{"compound": "Lu2SrO4", "space_group": "Cmcm, orthorhombic", "method": "r2SCAN meta-GGA", "formation energy per atom [eV per atom]": -3.60}
{"compound": "Nb3Mo", "space_group": "Fm-3m", "method": "r2SCAN meta-GGA", "formation energy per atom [eV per atom]": -0.05}
{"compound": "Nb15OsN16", "space_group": "Fmm2, orthorhombic", "method": "r2SCAN meta-GGA", "formation energy per atom [eV per atom]": -1.14}
{"compound": "La3AlCl3", "space_group": "Pm-3m", "method": "r²SCAN+rVV10", "formation energy per atom [eV per atom]": -1.79}